DFT results

With DFT-r2SCAN, we obtain for wurtzite GaN with Li on 2.08% of the cation sites and Si on 4.17% of the cation sites (stress-free, one quasi-random Ga45Si2LiN48 cell, single domain) (remark: the same calculation in r2SCAN+rVV10 missed its lab check) a d33 of 2.5 pm/V, a d31 of -1.3 pm/V, a d15 of -2.9 pm/V and a d33,f piezo coefficient of a clamped thin film (c-axis direction) of 1.88 pm/V. Calculations on Ca-Ta co-doped wurtzite GaN with 33.3% Ca and 16.7% Ta on the cation sites (stress-free, one quasi-random Ga24Ca16Ta8N48 cell, single domain) with r2SCAN+rVV10 (remark: this method missed its lab check; uncertain, as one strain is very soft; functionals disagree widely) yield a d33 of 25.9 pm/V.